Computed values

formula	space group	case	theory	remark	result
protolytic ligand substitution of Al(CH3)2Cl(g) with CH3C(O)OH(g) that produces Al(CH3C(O)O)(CH3)Cl(g) and releases CH4(g)	-	-	ωB97X-D3(BJ)	-	298 K reaction entropy at 1 bar -49.8 J/(mol K); zero-point energy correction to the reaction enthalpy 0.8 kJ/mol
amorphous In-Zn-O with In:Zn = 1:1	-	O atom (bonded to 2 In and 2 Zn; 3.49 Å from the defect) at interstitial H (charge -1; as H on metal; nearest metals In at 1.8 Å, In at 2.7 Å, Zn at 2.9 Å, In at 2.9 Å and Zn at 3.5 Å)	r2SCAN	such values missed their lab check; a learned potential made the glass; the structure isn't a minimum in HSE06; usually not the lowest form at this charge	C_Q (e²qQ/h) of ¹⁷O -2.52 MHz; EFG asymmetry parameter η 0.83
HfSiO4	I41/amd	Al on Si's site next to F on O's site, charge -1, spin 1/2, about Cs symmetry, nucleus: O with 1 Si at 1.60 Å and 2 Hf at 2.18 to 2.19 Å, 2.18 Å from the atom with the most spin, mean of 2 alike	DD-PBE0 on HSE06 geometries	this charge is never the stable one	¹⁷O A_iso 7.35 MHz; ¹⁷O anisotropic HFCC A_aniso (A∥ = A_iso + 2A_aniso) -1.88 MHz; spin-up minus spin-down electron count in the atom's Voronoi cell 0.048 electrons
reaction AlH3(N(CH3)3)* → AlH2(N(CH3)3)* + H* on Al/Ir-terminated IrAl(110) precovered with 2.9 PF3 per nm²	-	A = 1.02 nm²	r²SCAN+rVV10//rev-vdW-DF2	the same calculation in rev-vdW-DF2 missed its lab check on clean surfaces' barriers; a bond is so stretched that an adsorbate may be little more than its pieces; it may split as it lands	activation energy from the adsorbed reactant 0.16 eV
m-HfO2 (101) slab in vacuum (P21/c, 8 cation layers)	-	3 H2O(ads) per side per cell, cell area 41 Å²	r²SCAN+rVV10	not checked against measurements	effective CN in cation plane 1, numbered from the surface inward and averaged over both faces 6.3; effective CN in cation plane 2, numbered from the surface inward and averaged over both faces 6.7; effective CN in cation plane 3, numbered from the surface inward and averaged over both faces 6.7; effective CN in cation plane 4, numbered from the surface inward and averaged over both faces 6.7
wurtzite aluminum nitride	P63mc, no. 186	B–Ge complex (B_Al–Ge_Al), charge -1, atom: B with 3 N at 1.39 to 1.57 Å, part of the defect	HSE06 ΔSCF on r²SCAN geometries	such values missed their lab check, which had only other elements	B 1s BE shift referenced to the boron-on-aluminum defect with charge 0 -2.07 eV
the reaction HCOOH* → HCO* + OH* on Ir(111) precovered with 2.9 PF3 per nm²	-	1.03 nm² cell	optB88-vdW//rev-vdW-DF2	not checked against measurements	ΔrE for separately adsorbed species 0.15 eV
the gas-phase oxidative addition Ir(Me-amd)(CO)2 + SiH4 → IrH(Me-amd)(SiH3)(CO)2	-	Me-amd: N,N'-dimethylacetamidinate	transition-state theory with Eckart tunneling on PW6B95-D3(BJ)//ωB97X-D3(BJ)	the same calculation in ωB97M-V missed its lab check on rates; may be far slower at low pressure	log10 k at 100 °C (high-pressure limit, k in cm³ molecule⁻¹ s⁻¹) -20.8
SiH2Cl2 adsorbed on Si-terminated CoSi2(111) precovered with 2.7 Me-amd per nm²	-	1.49 nm² cell, Me-amd: N,N'-dimethylacetamidinate	optB88-vdW//rev-vdW-DF2	the same calculation in rev-vdW-DF2 missed its lab check on clean surfaces; the layer has a lower arrangement that the search missed	adsorption energy E_ads (negative = bound) -1.02 eV
ordered GeSe0.75S0.25	P-1, no. 2	interstitial Si atom, chemically ordered alloy	G0W0 from r²SCAN + r²SCAN+rVV10 relaxation energies	a lower state may be missing; not converged with the cell's size; not checked against measurements	(2+/0) charge transition level above the VBM 0.72 eV
interstitial K in amorphous Zr41Si11N48	-	starting positions at the largest voids, after relaxation, mean over sites	PBEsol on r²SCAN geometries	not checked against measurements; a learned potential made the glass	incorporation energy with respect to bulk K 0.62 eV
otherwise unpassivated InAs(110) surface	-	reaction Ga(CH3)2* → GaCH3* + CH3* (decomposition of an adsorbed fragment; the group's CH3 moves to a surface In atom that is bonded to its site, and its Ga atom bonds to a surface As atom that is two bonds from its site) at two bonded surface atoms (In-CH3 and As-Ga(CH3)2), surface supercell of 1.57 nm²	rev-vdW-DF2//r²SCAN+rVV10	r2SCAN+rVV10 missed its lab check on barriers	activation barrier 0.97 eV; activation energy for the back reaction 0.46 eV
cleavage of the Ge–Ge bond in the Ge cluster model Ge(GeH3)(OH)2-GeH3 by aqueous OH⁻	-	4 additional explicit water molecules, 1 M etchant, associative mechanism	ωB97M-V/SMD//B3LYP-D4	this method missed its lab check; the change with temperature is unreliable; ωB97M-V's barriers for Ge and SiGe are far above those from measured etch rates	activation free energy at 80 °C (largest rise from the reactants or any earlier minimum) 79.4 kJ/mol; log10(k_Eyring/s⁻¹) per bond at 80 °C with 1 mol/L etchant 1.1
amorphous In-Ga-Zn oxide (In:Ga:Zn = 1:2:1)	-	O atom (bonded to 1 In, 1 Ga and 1 Zn; 3.91 Å from the defect) at interstitial H (charge -1; as H on metal; nearest metals In at 1.7 Å, Ga at 1.8 Å, Ga at 2.5 Å, Zn at 3.1 Å and Ga at 3.4 Å)	r2SCAN	such values missed their lab check; a learned potential made the glass; usually not the lowest form at this charge; includes a lasting rearrangement of the glass	C_Q (e²qQ/h) of ¹⁷O 5.90 MHz; EFG asymmetry parameter η 0.09
C-type yttrium oxide	-	Zn incorporated on the Y sublattice, Y sublattice position coordinated by 6 O atoms, mean separation 2.28 Å, total spin magnetization 0 μB (charge state -1), 1 μB (charge state -2)	HISS	it has rearranged away from the named sites; one charge is never the lowest (negative U); from an extrapolated curve; such values missed their lab check	E(q = -2, Req of q = -1) − E(q = -2, Req of q = -2) 1.77 eV
monoclinic ZrO2	P21/c	Mg on Zr's site next to Y on Zr's site, charge 0, spin 1/2, about C1 symmetry	DD-PBE0 on HSE06 geometries	-	integrated spin density summed over all Mg sites 0.00 electrons; integrated spin density summed over all O sites 1.01 electrons; integrated spin density summed over all Y sites 0.00 electrons; integrated spin density summed over all Zr sites -0.01 electrons